Relaxed structures from a DFT study of the reaction PH3(g) → PH2* + H* (dissociative adsorption) at the two atoms of one dimer (bare Si and bare Si) on clean Si0.25Ge0.75(001)-2×1

They can include metastable forms and reference structures, such as a clean host or a free molecule. Learned potentials proposed many of the starting structures, and made any amorphous part.

A slab (Ge83H35PSi29), relaxed in r2SCAN+rVV10 with the first 64 atoms held:
148
Lattice="15.8444 0 0 0 15.8444 0 0 0 25" pbc="T T F"
H 1.981 0.81 6
H 5.942 0.81 6
H 9.903 0.81 6
H 13.864 0.81 6
H 1.981 3.152 6
H 5.942 3.152 6
H 9.903 3.152 6
H 13.864 3.152 6
H 1.981 4.771 6
H 5.942 4.809 6.032
H 9.903 4.771 6
H 13.864 4.771 6
H 1.981 7.113 6
H 5.942 7.075 6.032
H 9.903 7.113 6
H 13.864 7.113 6
H 1.981 8.732 6
H 5.942 8.732 6
H 9.903 8.732 6
H 13.864 8.77 6.032
H 13.864 11.036 6.032
H 1.981 11.074 6
H 5.942 11.074 6
H 9.903 11.074 6
H 1.981 12.731 6.032
H 5.942 12.731 6.032
H 9.903 12.693 6
H 13.864 12.693 6
H 1.981 14.997 6.032
H 5.942 14.997 6.032
H 9.903 15.035 6
H 13.864 15.035 6
Ge 1.981 1.981 7
Ge 5.942 1.981 7
Ge 9.903 1.981 7
Ge 13.864 1.981 7
Ge 1.981 5.942 7
Si 5.942 5.942 7
Ge 9.903 5.942 7
Ge 13.864 5.942 7
Ge 1.981 9.903 7
Ge 5.942 9.903 7
Ge 9.903 9.903 7
Si 13.864 9.903 7
Si 1.981 13.864 7
Si 5.942 13.864 7
Ge 9.903 13.864 7
Ge 13.864 13.864 7
Ge 0 1.981 8.401
Ge 3.961 1.981 8.401
Si 7.922 1.981 8.401
Ge 11.883 1.981 8.401
Ge 0 5.942 8.401
Si 3.961 5.942 8.401
Ge 7.922 5.942 8.401
Ge 11.883 5.942 8.401
Ge 0 9.903 8.401
Ge 3.961 9.903 8.401
Ge 7.922 9.903 8.401
Si 11.883 9.903 8.401
Ge 0 13.864 8.401
Ge 3.961 13.864 8.401
Si 7.922 13.864 8.401
Ge 11.883 13.864 8.401
Si 7.89 0.002 9.717
Si 11.924 11.858 9.728
Ge 3.971 0 9.811
Ge 11.943 0.004 9.835
Si 15.809 0.002 9.802
Ge 7.885 3.935 9.795
Ge 3.999 3.995 9.796
Ge 11.937 3.961 9.805
Ge 15.785 3.962 9.804
Ge 0.001 7.921 9.835
Ge 3.973 7.894 9.789
Ge 7.894 7.921 9.81
Ge 11.923 7.942 9.795
Ge 3.956 11.881 9.828
Ge 7.898 11.911 9.789
Si 15.83 11.88 9.768
Ge 1.959 3.983 11.109
Ge 9.916 3.963 11.105
Si 2.008 7.964 11.125
Ge 9.906 7.96 11.148
Si 1.925 11.854 11.084
Ge 9.96 11.886 11.078
Si 1.951 15.831 11.065
Ge 9.851 15.814 11.089
Ge 5.983 -0.001 11.239
Ge 13.864 11.88 11.185
Si 13.905 0.02 11.274
Ge 13.861 3.928 11.332
Ge 5.945 3.965 11.324
Ge 5.935 7.917 11.281
Ge 13.869 7.913 11.311
Ge 5.94 11.899 11.302
Ge 1.973 1.943 12.442
Si 1.974 9.922 12.415
Si 9.925 9.939 12.449
Ge 1.979 13.85 12.417
Si 9.882 13.849 12.428
Ge 9.885 1.976 12.484
Ge 9.933 5.937 12.511
Ge 1.972 5.996 12.497
Si 13.855 1.928 12.705
Ge 5.949 9.899 12.734
Ge 13.846 9.93 12.715
Ge 13.846 13.871 12.664
Ge 5.899 1.957 12.754
Ge 13.892 5.929 12.793
Ge 5.955 5.961 12.779
Ge 5.963 13.888 12.76
Si 8.093 13.947 13.949
Si 3.822 1.842 14.007
Ge 0.042 2.086 14.022
Ge 11.824 2.097 14.048
Ge 3.829 9.816 13.997
Ge 8.088 9.84 13.979
Ge 0.12 9.962 13.992
Ge 11.748 10.025 14.037
Ge 0.068 13.701 14.032
Ge 11.745 13.705 13.978
Si 3.859 14.037 13.988
Ge 7.984 1.829 14.096
Si 0.104 5.822 14.08
Ge 11.818 5.816 14.149
Ge 3.876 6.078 14.113
Ge 8.038 6.068 14.112
Si 0.975 7.866 14.747
Si 10.89 7.922 14.746
Ge 2.973 3.933 14.831
Ge 2.978 11.962 14.786
Ge 0.968 15.822 14.83
Ge 10.874 15.823 14.778
Ge 8.905 3.931 14.955
Si 8.803 11.93 14.968
Si 8.678 7.988 15.469
Si 8.575 15.741 15.461
Ge 3.371 0.004 15.584
Ge 0.584 3.96 15.627
Ge 0.616 11.835 15.64
Ge 11.327 3.917 15.727
Ge 3.251 7.978 15.651
Ge 11.22 11.896 15.669
H 6.29 11.969 16.898
P 7.697 11.925 16.965
H 7.909 10.786 17.763
H 7.969 12.977 17.86
